trigonal Pd2Tl3 [P-3m1, No. 164] by HSE03 → density of states within about 0.2 eV of the Fermi level 0.257 states/eV per atom, shear modulus (Hill average) 21.66 GPa, Young's modulus (Hill average) 58.78 GPa, elastic constant C11 89.69 GPa, elastic constant C12 52.07 GPa, elastic constant C13 52.27 GPa
tetragonal LaIrSn3 [I4mm, No. 107] by r2SCAN → density of states within about 0.2 eV of the Fermi level 0.319 states/eV per atom, Drude plasma energy (mean over directions) 3.299 eV, Drude plasma energy (in the basal plane) 3.157 eV, Drude plasma energy (along c) 3.566 eV, resistivity times mean free path, ρλ (mean over directions) 27.07 10⁻¹⁶ Ω m², resistivity times mean free path, ρλ (in the basal plane) 31.14 10⁻¹⁶ Ω m²
orthorhombic dititanium nitride [Pmmn, No. 59] by r2SCAN+SOC → density of states within about 0.2 eV of the Fermi level 0.750 states/eV per atom
trigonal Sc6O [P-31m, No. 162] by HSE06 → density of states within about 0.2 eV of the Fermi level 1.073 states/eV per atom